First-principles data

DFT (r2SCAN) gives a Ga atom (bonded to 4 O; 3.20 Å from the defect) at an O vacancy with one H 2.6 Å away (charge -1; as H on metal; the missing O was bonded to 2 In and 2 Zn; the metals nearest to the vacant site are In at 1.6 Å, In at 2.0 Å, Zn at 2.2 Å, Zn at 2.3 Å and Ga at 3.4 Å) in low-density amorphous structure of InGaZnO₄ at 5.24 grams per cubic centimetre (remark: such values missed their lab check; a learned potential made the glass; metals trap two of the electrons, and in HSE06 such forms are almost never as stable as charge +1) a nuclear quadrupole coupling constant C_Q of ⁷¹Ga of 25.6 MHz and a η (EFG) of 0.59.
LAK on r2SCAN geometries gives a Ga atom (bonded to 5 O; 3.69 Å from the defect) at an O vacancy (charge +2; the missing O was bonded to 2 In and 1 Ga; nearest metals Ga at 2.0 Å, In at 2.3 Å, In at 2.6 Å, Ga at 2.9 Å and Ga at 3.7 Å) in non-crystalline In-Ga oxide of metal composition In:Ga = 2:1 (remark: such values missed their lab check; a learned potential made the glass) a nuclear quadrupole coupling constant C_Q of ⁷¹Ga of -8.1 MHz.
HSE06 on r2SCAN geometries predicts that a Ga atom (neighbours O at 1.82, 1.87, 1.94, 1.95 and 2.05 Å; nearest metal Ga at 2.85 Å; 3.02 Å from the defect) at an O vacancy (charge +2; the missing O was bonded to 3 Ga; nearest metals Ga at 2.6 Å, Ga at 2.7 Å, Ga at 2.8 Å, Ga at 3.0 Å and Ga at 3.4 Å) in non-crystalline Ga-Zn oxide of metal composition Ga:Zn = 5:1 (remark: such values missed their lab check; a learned potential made the glass; the sign means little, as η is near 1) has a nuclear quadrupole coupling constant C_Q of ⁷¹Ga of -14.6 MHz and a η (EFG) of 0.91.
LAK on r2SCAN geometries predicts that a Ga atom (bonded to 4 O; 2.37 Å from the defect) at interstitial H (charge -1; as a hydroxyl; nearest metals Ga at 2.4 Å, Ga at 2.5 Å, Ga at 2.5 Å, In at 2.9 Å and Ga at 3.2 Å) in non-crystalline In-Ga oxide of metal composition In:Ga = 1:2 (remark: such values missed their lab check; a learned potential made the glass; metals trap two of the electrons, and in HSE06 such forms are almost never as stable as charge +1) has a nuclear quadrupole coupling constant C_Q of ⁷¹Ga of 21.6 MHz.